1. Al in place of one Si atom 2.7 Å below the Si-terminated hexagonal MoSi2(10-11) surface: RPBE on rescaled rev-vdW-DF2 geometries (remark: the same calculation in rev-vdW-DF2 missed its lab check on pure metals) E_f(Al_Si) with respect to solid Al and Si 0.08 eV, energy of the impurity at this site relative to the same kind of site 4.5 Å deep (negative means more stable here) -0.01 eV
2. substitutional silver on an tungsten site in a-W2C, arithmetic mean over sites: r2SCAN (remark: not checked against measurements; a learned potential made the glass) substitutional energy with respect to bulk silver and bulk tungsten 1.69 eV
3. one I atom in Pd(100) (substitutional site, top surface layer), iodine relaxes away from the ideal site: BEEF-vdW on rescaled rev-vdW-DF2 geometries (remark: the same calculation in rev-vdW-DF2 missed its lab check on pure metals) E_sub (I from HI(g) − ½H2(g), Pd to Pd(s)) -1.50 eV, energy of the impurity at this site relative to the same kind of site 3.9 Å deep (negative means more stable here) -1.70 eV
4. Si-terminated C54-TiSi2(111) with one Ti atom 1.8 Å below the surface replaced by As, a < b < c setting, As relaxes off-site: RPBE on rescaled rev-vdW-DF2 geometries (remark: the same calculation in rev-vdW-DF2 missed its lab check on pure metals; the clean surface is partly reconstructed; metastable, as the impurity lies lower away from the site) substitutional impurity formation energy (μ_As set by gaseous AsH3 minus 3/2 H2, μ_Ti by bulk solid Ti) 2.54 eV, energy of the impurity at this site relative to the same kind of site 4.7 Å deep (negative means more stable here) -1.31 eV
5. substitutional F at the Al site 2.1 Å below the Al/Ni-terminated NiAl(110) surface, fluorine relaxes away from the ideal site: rev-vdW-DF2 (remark: this method missed its lab check on pure metals; metastable, as a structure with a displaced host atom lies over 1 eV lower) E_sub (F from HF(g) − ½H2(g), Al to Al(s)) 3.62 eV, energy of the impurity at this site relative to the same kind of site 4.2 Å deep (negative means more stable here) 0.19 eV
6. Pt(111) with one Pt atom 4.6 Å below the surface replaced by N, nitrogen relaxes away from the ideal site: rev-vdW-DF2 (remark: this method missed its lab check on pure metals) substitutional impurity formation energy (μ_N set by gaseous NH3 minus 3/2 H2, μ_Pt by bulk solid Pt) 3.31 eV
7. substitutional Ge at the Pt site 4.0 Å below the Si-terminated PtSi(011) surface, axis convention b < a < c: RPBE on rescaled rev-vdW-DF2 geometries (remark: the same calculation in rev-vdW-DF2 missed its lab check on pure metals) E_f(Ge_Pt) with respect to solid Ge and Pt 3.11 eV
8. zinc incorporated at one Al lattice site 5.4 Å beneath the Al3Ti(110) surface (Al-terminated): RPBE on rescaled rev-vdW-DF2 geometries (remark: the same calculation in rev-vdW-DF2 missed its lab check on pure metals) E_f(Zn_Al) with respect to solid Zn and Al 0.50 eV
9. substitutional Si at a lattice site 2.3 Å below the stepped Ru(10-15) surface: RPBE on rescaled rev-vdW-DF2 geometries (remark: the same calculation in rev-vdW-DF2 missed its lab check on pure metals) E_f(Si_Ru) with respect to solid Si and Ru -0.92 eV, energy of the impurity at this site relative to the same kind of site 3.9 Å deep (negative means more stable here) -0.47 eV
10. ruthenium incorporated substitutionally at one lattice site 1.7 Å into ferromagnetic nickel from its (100) surface: rev-vdW-DF2 (remark: this method missed its lab check on pure metals) E_sub (Ru from Ru(s), Ni to FM Ni(s)) 0.44 eV, energy of the impurity at this site relative to the same kind of site 5.2 Å deep (negative means more stable here) -0.05 eV
11. B_Sc defect in the topmost plane of the Sc-terminated (010) surface of ScSi, axes c < a < b, B relaxes off the site: rev-vdW-DF2 (remark: this method missed its lab check on pure metals) substitutional impurity formation energy (μ_B set by gaseous BH3 minus 3/2 H2, μ_Sc by bulk solid Sc) 2.30 eV
12. F in place of one Co atom in the top plane of the ferromagnetic Co(0001) surface, F relaxes off the site: BEEF-vdW on rescaled rev-vdW-DF2 geometries (remark: the same calculation in rev-vdW-DF2 missed its lab check on pure metals) energy to replace cobalt with fluorine, using ferromagnetic solid cobalt and gas-phase HF minus ½ H2 as reservoirs 0.36 eV, energy of the impurity at this site relative to the same kind of site 4.0 Å deep (negative means more stable here) -2.80 eV